At the r2SCAN level, Ca2In3MnS8 (R-3m) shows a magnetic moment per atom of 0.29 μB per atom.